An O atom (neighbours Zn at 1.85 Å (which has 3 O), Ga at 1.96 Å (5 O), Zn at 1.98 Å (4 O), Zn at 2.10 Å (4 O); 3.27 Å from the defect) at an O vacancy (charge 0; the missing O was bonded to 4 Zn; nearest metals Zn at 1.6 Å, Zn at 1.8 Å, Zn at 1.9 Å, Zn at 2.6 Å and Ga at 3.5 Å) in a-InGaZnO (In:Ga:Zn = 1:3:6) was studied in r2SCAN with a full core hole (remark: such values missed their lab check; a learned potential made the glass), where its shift in the O K-edge absorption threshold with respect to the same atom without the defect equals -0.13 eV and its centre-of-gravity shift of the O K-edge absorption spectrum with respect to the same atom in the defect-free cell equals 0.13 eV.